## rhombohedral Sm₆NpO₁₂ (R3̄, rhombohedral)
Boltzmann equation in r2SCAN results
relative coherence contribution to the lattice thermal conductivity at 300 K (BTE, r2SCAN): 8.62 %
mean ratio of phonon line width to phonon frequency at 300 K (DFT-BTE, r2SCAN): 2.02 %

## trigonal K₃Sc(BO₃)₂ (P3̄m1, trigonal), gap: own, wavelength: 589, thickness: 500
r2SCAN with independent particles and r2SCAN0's gap, at 589 nm results
refractive index at 589 nm (for photon energies below the direct gap): 1.625
Δn at 589 nm (for hν < direct Eg): 0.045

## high-temperature clinoenstatite (magnesium metasilicate) (C2/c, monoclinic)
Boltzmann equation in r2SCAN results
relative coherence contribution to the lattice thermal conductivity at 300 K (BTE, r2SCAN): 7.44 %
highest-to-lowest directional ratio of lattice thermal conductivity κl at 300 K obtained by solving the BTE with r2SCAN force constants: 1.93
lattice thermal conductivity along the least conductive direction at 300 K (BTE, r2SCAN): 6.26 W/mK
mean ratio of phonon line width to phonon frequency at 300 K (DFT-BTE, r2SCAN): 1.50 %
r²SCAN-calculated mean κph at 300 K: 8.42 W/mK
experiment: MgSiO3 (enstatite, Pbca): thermal conductivity 4.47 W/(m K) (293 K)

## rhombohedral Ba₃La₄O₉ (R3, rhombohedral)
r2SCAN0 results
remark: without LO-TO splitting
highest-frequency Γ mode without LO–TO splitting: 614 cm^-1

## rhombohedral Fe₆Ga (R3̄m, rhombohedral)
DFT (r2SCAN) results
largest site-resolved magnetic moment: 2.77 μ_B
net magnetization: 2.13 T
magnitude of the spin polarisation of the Fermi-level density of states: 21 %
E(lowest non-FM order) − E(FM): 67 meV per magnetic atom

## La2Pd6H (Fm-3m)
DFT (r2SCAN) results
bulk modulus K: 123 GPa

## Sc2GeTe (R-3m)
hybrid DFT (HSE06) results
theoretical energy band gap: 0.00 eV

## orthorhombic silicon monoselenide (Cmc2₁, orthorhombic), (010) facet
r2SCAN+rVV10 results
ionization potential (IP): 4.95 eV

## orthorhombic gallium orthovanadate (Cmcm, orthorhombic), temperature: 300, mass of: Ga, mass: 52.0
Boltzmann equation in the hybrid HSE06, with Ga's mass set to 52 results
average κL at 300 K (HSE06 BTE, one element's mass modified): 12.02 W/mK
largest principal value of the HSE06 BTE lattice thermal conductivity tensor at 300 K after mass substitution on one element: 15.04 W/mK
smallest principal value of the HSE06 BTE lattice thermal conductivity tensor at 300 K with the mass of one element artificially altered: 9.73 W/mK
HSE06 BTE anisotropy factor of κ_lat (max/min over directions) at T = 300 K with the mass of one atomic species changed: 1.55
directionally averaged lattice thermal conductivity of the isotopically pure crystal at 300 K from the Boltzmann transport equation using HSE06, with an altered atomic mass for one element: 12.07 W/mK
mean relative phonon linewidth at 300 K (BTE, HSE06, one element's mass changed): 1.74 %

## orthorhombic Sr₂PtGa (Amm2, orthorhombic), (001) facet
r2SCAN+rVV10 results
specific surface energy: 0.53 J/m^2

## tetragonal LaAgOSe (P4/nmm, tetragonal)
DFT (r2SCAN) results
ΔHf: -2.23 eV/atom

## monoclinic lithium tetrachlorogallate (P2₁/c, monoclinic), (011) facet
DFT (r2SCAN) results
ionization potential (IP): 8.26 eV